Calculated properties

a free-standing (001) film of 6 cation layers cut from monoclinic (P21/c) Hf0.5Zr0.5O2, Hf and Zr in alternate planes, 2×1 cell, bare, doped with 1 Y for Hf and 1 interstitial H per 53 Å² cell, dopants in the outermost cation layer at the face with the lower vacuum level before doping
functional: LDA on r²SCAN+rVV10 geometries
remark: the same calculation in r2SCAN+rVV10 missed its lab check
segregation energy from the film's middle (negative if favorable): -1.670 eV per Y

beta-Si₃N₄ (P6₃/m), phosphorus at an interstitial site, +2 charge state with 1 unpaired e⁻
functional: r2SCAN
on-site force constant of P (softest direction): 3.8 eV/Å²
on-site force constant of P (intermediate direction): 11.6 eV/Å²
on-site force constant of P (stiffest direction): 13.5 eV/Å²

Si2Cl6 adsorbed on Si-terminated NbSi2(10-12) precovered with 5.2 Br per nm², 1.53 nm² cell
functional: r²SCAN+rVV10//rev-vdW-DF2
remark: the same calculation in rev-vdW-DF2 missed its lab check on clean surfaces; the surface itself rearranges
adsorption energy (negative if bound): -0.57 eV
change in adsorption energy from the clean surface (positive if weaker): -0.03 eV

diamond-cubic Ge (Fd-3m), tin-lithium pair (Sn_Ge–Liᵢ), at the measured lattice, charge +1, atom: Sn with 4 Ge at 2.57 to 2.63 Å and 1 Li at 2.89 Å, part of the defect
functional: HSE06 ΔSCF on r²SCAN geometries
remark: such values missed their lab check, which had only other elements; one k-point can split like atoms by about 0.3 eV
core-level Sn 3d binding-energy shift (relative to Sn on Ge's site at charge 0): 0.30 eV

4H-SiC(0001):OH, one OH group per outermost Si, reaction O-H* + AlMe3 → O-AlMe2* + CH4 (first ligand exchange), lateral cell size 0.98 nm²
functional: RPBE//r²SCAN+rVV10
remark: r2SCAN+rVV10 missed its lab check on barriers; a lower path may exist; on the hexagonally stacked one of this polytype's two terraces
activation barrier (from the adsorbed state): 0.53 eV
transition-state energy (relative to the separated reactants): 0.90 eV
reverse barrier (from the adsorbed products): 2.29 eV
overall barrier (largest rise from any state to a later one, desorption included): 0.90 eV

clean AlN(10-10) surface, B atom (in BF2; bonded to 2 F, and to N of the surface) of reacted BF3 (split into BF2 (on Al and N) and F (on Al)), areal coverage of 1.08 per square nanometer
functional: r²SCAN ΔSCF on r²SCAN+rVV10 geometries
remark: not checked against measurements; other products may be lower
initial-state part of the B 1s shift (relative to B bonded to 3 F in gaseous BF3): -0.81 eV

Ru(CO) adsorbed on Ru/Si-terminated CsCl-type RuSi(110) precovered with 8.2 SiCl per nm², lateral cell area: 0.97 nm²
functional: rev-vdW-DF2
remark: the layer rearranges into a higher form than its reference, and a lower one may exist; the layer has a lower arrangement that the search missed; the search may have missed a lower arrangement of the layer; the layer is metastable
net Bader charge on the adsorbate: -0.71 e
work function change on adsorption: 0.41 eV
highest harmonic wavenumber of the adsorbate: 2022 cm-1

wurtzite GaN, rhenium incorporated on the gallium sublattice, charge +2, spin 1, about C3v symmetry, nucleus: Ga with 4 N at 1.92 to 2.02 Å, 3.25 Å from the atom with the most spin, mean of 6 alike
functional: r²SCAN on HSE06 geometries
quadrupole coupling eQVzz/h of ⁶⁹Ga: 27.5 MHz
net spin on the atom (in its Voronoi cell): 0.015 electrons

(101) surface of α-cristobalite SiO₂ with 4.9 Q³ silanols per nm², reaction Zn-O-H* + TiCl4 → Zn-O-TiCl3* + HCl (next cycle's ligand exchange; following O-H* + ZnMe2 → O-ZnMe* + CH4 and then O-ZnMe* + H2O → O-Zn(OH)* + CH4; the grafted Zn is bonded to one O and one OH of the surface), lateral cell size 1.63 nm²
functional: rev-vdW-DF2//r²SCAN+rVV10
remark: not checked against measurements
reaction energy (from the separated reactants to the separated products, at the best site found): -0.49 eV

HfZrO₄ (Pc), fluorine-scandium pair (F_O–Sc_Hf), polar orthorhombic polymorph, (001) planes occupied alternately by hafnium and zirconium, net charge +1, electron spin 1/2, at the oxygen position averaging 2.11 Å from 2 Hf and 1 Zr, symmetry close to C1
functional: DD-PBE0 on HSE06 geometries
remark: a lower, rearranged state exists
net spin on all the F atoms: 0.00 electrons
net spin on all the Hf atoms: -0.01 electrons
net spin on all the O atoms: 1.04 electrons
net spin on all the Sc atoms: -0.01 electrons
net spin on all the Zr atoms: -0.03 electrons

monoclinic HfO2(010) between Mo(110) electrodes with 5.6 more O per nm², Mo atom (bonded to 1 H at 1.84 Å and 10 Mo at 2.63 to 3.17 Å; bonded to the added H; 2.0 Å into the electrode from the electrode's outer plane) at interstitial H (3.3 Å into the electrode from the electrode's outer plane) in a stack
functional: r2SCAN
remark: one small model of the interface
Bader charge of Mo (ground state): 0.12 e

nitrided SiO2 on the polar faces of 4H-SiC, C atom (bonded to 4 Si at 1.87 to 1.90 Å; 2.4 Å from the defect's centre; 3.3 Å into the 4H-SiC from the interface at the C face (000-1) of 4H-SiC) at interstitial H (charge 0; spin moment 1 μB; 2.1 Å into the 4H-SiC from the interface at the C face (000-1) of 4H-SiC) in a stack
functional: r²SCAN ΔSCF on HSE06 geometries
remark: atoms' shifts narrowly missed their lab check; one small model of the interface; the mean of any spin-split line
core-level C 1s binding-energy shift (relative to the mean line inside the 4H-SiC without the defect): 0.07 eV

clean Ag(111) surface, band of the rock of CH3 bonded to Si (mixed with the antisymmetric Si-C stretch of CH3 bonded to Si; the 2nd highest in wavenumber of 3 such; 2 modes per cell) at the reacting site after the step SiMe3(NMe2) → SiMe3* + NMe2*, A_cell = 1.2 nm²
functional: rev-vdW-DF2
remark: such values missed their lab check in r2SCAN+rVV10; the product may have lower forms
harmonic wavenumber (intensity-weighted mean): 713 cm-1

reaction Cu(cyclo[CCH2CH2CHCHCH2CH2CH])* → Cu* + cyclo[CCH2CH2CHCHCH2CH2CH]* on Al/Cu-terminated θ-CuAl2(101)
functional: harmonic transition-state theory on RPBE//rev-vdW-DF2
remark: the saddle has no imaginary mode on a rigid slab; the saddle is mainly another motion than the bond's breaking
log10 of the forward rate constant in s⁻¹ (200 °C): 9.1
log10 of the forward rate constant in s⁻¹ (300 °C): 9.5
log10 of the forward rate constant in s⁻¹ (400 °C): 9.9
log10 of the backward rate constant in s⁻¹ (300 °C, per site at unit coverages): 6.8

orthorhombic-phase Hf₀.₅Zr₀.₅O₂ with TiN(111) top and bottom electrodes and 5.6 O atoms added per nm², Ti atom (bonded to 2 N at 2.11 Å, 3 O at 2.15 to 2.25 Å and 1 Ti at 2.89 Å; 2.0 Å from the defect's centre; in the electrode's outer plane that the polarization points towards) at an N vacancy (1.1 Å into the electrode from the electrode's outer plane that the polarization points towards) in a stack
functional: LAK ΔSCF on r²SCAN geometries
remark: atoms' shifts narrowly missed their lab check; one small model of the interface; the oxide has a head-to-head domain wall
core-level Ti 2p binding-energy shift (relative to the same atom without the defect): -0.32 eV

clean surface of Al₂O₃ in the amorphous phase, Cl atom (in Cl3Zr; bonded to Zr, and to Al of the surface) of reacted ZrCl4 (split into Cl3Zr (on Al and O) and Cl (on Al)), areal coverage of 0.90 per square nanometer
functional: PBEsol ΔSCF on r²SCAN+rVV10 geometries
remark: not checked against measurements; one small patch, and a learned potential made the glass; other products may be lower
core-level Cl 2p3/2 binding-energy shift (relative to Cl bonded to Zr in gaseous ZrCl4): -0.01 eV

monoclinic ZrO₂, carbon-tantalum pair (C_O–Ta_Zr), charge 0, spin 1/2, on the O site with 4 Zr at a mean 2.21 Å, about C1 symmetry, nucleus: Zr with 6 O at 2.04 to 2.29 Å and 1 C at 2.35 Å, 2.35 Å from the atom with the most spin
functional: DD-PBE0 on HSE06 geometries
remark: not checked against measurements; this charge is never the stable one
quadrupole coupling eQVzz/h of ⁹¹Zr: -20.3 MHz

In-doped Ir Σ5 (310)[001] symmetric tilt grain boundary (fcc), solute on the Ir site 1.8 Å away from the interface plane, boundary area of 0.94 nm² per solute atom
functional: r2SCAN
remark: this method missed its lab check
segregation energy from a substitutional site in bulk Ir (negative if bound): -0.25 eV

vitreous GeSe, one Ar atom, lowest-energy site in one cell, centered 2.19 Å from the nearest atom of the pristine glass, shortest contact Ar–Se 3.14 Å
functional: PBE0-D3(BJ) on r²SCAN+rVV10 geometries
remark: not checked against measurements; a learned potential made the glass; bonds of the glass change
solution energy (from the free gas, negative if bound): 0.27 eV

vitreous GeSe₂, reaction Ge-Se + H2S → Ge-SH + H-Se of one molecule with one Ge-Se bond, one site chosen for a low-lying TS, d(Ge–Se) = 2.44 Å, ∠Ge–Se–Ge = 94°, 2 Se on the attacked Ge, 2 Ge on the leaving Se
functional: r²SCAN+rVV10
remark: this method missed its lab check on reaction energies; a learned potential made the glass; the attacked bond doesn't fully break
reaction energy (from the free gas and the empty glass, negative if favourable): 0.22 eV

an N vacancy with added H near the interface of Al2O3 on GaN(0001), 1.5 Å into the GaN from interface 1, the Ga face, (0001), of GaN against Al2O3
functional: HISS
remark: one site in one model; one charge is only metastable; includes a wider rearrangement of the stack; its depth differs with its charge; the same calculation in HSE06 missed its lab check
transition level above valence band of GaN (0/-2): 4.08 eV
transition level above valence band of GaN (-1/-2): 4.09 eV

non-crystalline In–Ga–Zn oxide with [In]:[Ga]:[Zn] = 1:3:2, 10 non-hydroxyl O atoms (those within 4 Å of the defect) at interstitial H (charge +1; as a hydroxyl; nearest metals Ga at 2.4 Å, In at 2.5 Å, In at 2.5 Å, Zn at 2.7 Å and Ga at 2.9 Å)
functional: r2SCAN
remark: not checked against measurements; a learned potential made the glass; without the cell's charged background, about 0.2 eV higher per unit of positive charge
mean initial-state O 1s binding-energy shift (relative to the same atoms without the defect): 0.13 eV

non-crystalline In–Ga–Zn oxide with [In]:[Ga]:[Zn] = 2:1:3, In atom (with a share of the trapped electrons; neighbours O at 2.10, 2.10 and 2.14 Å; nearest metal Zn at 2.59 Å; 3.96 Å from the defect) at interstitial H (charge -1; as a hydroxyl; nearest metals Zn at 2.6 Å, Zn at 2.6 Å, In at 2.6 Å, In at 2.8 Å and In at 2.8 Å)
functional: r2SCAN
remark: a learned potential made the glass; it may ionize in a larger cell; metals trap two of the electrons, and in HSE06 such forms are almost never as stable as charge +1; includes a lasting rearrangement of the glass
gain of s electrons in the atom's sphere (relative to the same atom without the defect): 0.20

ferroelectric Pca2_1 Hf₀.₅Zr₀.₅O₂(111) film sandwiched between Ru(0001) electrodes under short-circuit conditions, 6 cation planes thick, ordered alloy, hcp Ru strained to fit the film, abrupt single-domain model, polarization counted from cubic fluorite, with V in place of all the outermost cations and 1/2 O added for each outermost cation at its top interface, polarized toward the top interface
functional: PBEsol on r²SCAN+rVV10 geometries
remark: not checked against measurements; sensitive to spin; the film became distorted at an interface
out-of-plane electric field in the film (negative if it opposes the polarization): 4.8 MV/cm

gas-phase dissociative electron attachment e⁻ + SiF2(OSiMe3) → SiF2 + OSiMe3⁻
functional: CCSD(T)//ωB97X-D3(BJ)
remark: not checked against measurements
thermochemical threshold energy at 0 K: 0.71 eV

Si(100)-(2×1), with one H on each dimer atom, reaction Si-H* + P(NMe2)3 → Si-P(NMe2)2* + HNMe2 (ligand exchange on a hydrogen-ended surface), 1.18 nm² cell
functional: transition-state theory on HSE06-D3(BJ)//r²SCAN+rVV10
remark: not checked against measurements
log10 of the rate constant of crossing the barrier in s⁻¹ (from the adsorbed state, 100 °C): -4.3
log10 of the rate constant of crossing the barrier in s⁻¹ (from the adsorbed state, 200 °C): -0.6
log10 of the rate constant of crossing the barrier in s⁻¹ (from the adsorbed state, 300 °C): 1.8
log10 of the rate constant of crossing the barrier in s⁻¹ (from the adsorbed state, 400 °C): 3.4

polar orthorhombic (Pca21) HfO2 with N on 3.12% of the anion sites and compensating vacancies on 1.56% of the O sites, (001) film at 0% biaxial strain, Hf32O61N2 cell
functional: r²SCAN+rVV10
effective coordination number of Hf: 6.7
mean bond length of Hf: 2.131 Å
effective coordination number of O: 3.4
mean bond length of O: 2.130 Å
effective coordination number of N: 3.8
mean bond length of N: 2.120 Å

the gas-phase ligand exchange Si(CH2CH3)3(CH3) + Zn(C2H5)2 → Si(CH2CH3)4 + Zn(C2H5)(CH3)
functional: PBE0-D3(BJ)//ωB97X-D3(BJ)
remark: not checked against measurements
activation enthalpy at 298 K (from separated reactants, singlet path): 198.4 kJ/mol

restructured C54 TiSi₂(001) with 0.6 O nm⁻² adsorbed on the initially bare surface, removal of one surface atom as SiO(g), A = 1.57 nm² per surface cell
functional: r²SCAN+rVV10
remark: not checked against measurements; a rebuilt layer, which a real surface needn't reach; an upper bound
removal energy (at the easiest site found, with any ligands taken from the surface): 4.40 eV

Ti (P6₃/mmc), free-standing 1.86 nm thick (0001) film, 8 atomic layers thick, [1-100] transport direction, T = 300 K
functional: r2SCAN
remark: not checked against measurements; magnetic here, unlike the bulk, perhaps spuriously; functionals differ widely on its moments
ballistic conductance per width (Fermi level shifted by -0.2 eV): 11.7 G₀/nm
ballistic conductance per width (Fermi level shifted by -0.1 eV): 11.9 G₀/nm
ballistic conductance per width (Fermi level shifted by +0.1 eV): 16.1 G₀/nm
ballistic conductance per width (Fermi level shifted by +0.2 eV): 20.0 G₀/nm

Ti diffusion along the coincidence interface of Mo(110) with Ti-terminated TiN(111), 14:13 lattice match, 0.8° rotation, strains of 0.2% and -2.7% in TiN
functional: RPBE
remark: the same calculation in r2SCAN missed its lab check; an idealized interface
energy of the substitutional Ti above the most stable state of Ti there: 0.00 eV
energy of the pair of substitutional Ti and a vacancy on Mo sites above the most stable state of Ti there: 2.62 eV

amorphous In-Ga-Zn oxide (In:Ga:Zn = 1:4:1), O atom (neighbours Ga at 1.86 Å (which has 4 O), Ga at 1.91 Å (5 O), In at 2.17 Å (5 O)), defect-free, quenched sample 3
functional: LAK ΔSCF on r²SCAN geometries
remark: not checked against measurements; a learned potential made the glass
core-level O 1s binding-energy shift (relative to its element's mean in the defect-free film): -0.36 eV